amorphous InGaZnO4, O atom (bonded to 1 Ga and 3 Zn; 2.71 Å from the defect) at an O vacancy (charge +2; the missing O was bonded to 2 Ga and 1 Zn; nearest metals Zn at 1.8 Å, Ga at 2.2 Å, Ga at 2.3 Å, Zn at 2.9 Å and Zn at 3.4 Å); DFT-r2SCAN (remark: such values missed their lab check; a learned potential made the glass); NQCC C_Q for ¹⁷O: -1.41 MHz; asymmetry ηQ of the quadrupole coupling tensor: 0.78